{"formula": "α-ZnCl2(101) surface", "xc": "band alignment in G0W0 (on r2SCAN's bands)", "G0W0 ionization potential [eV]": 10.69, "G0W0 electron affinity of the most stable surface [eV]": 3.88}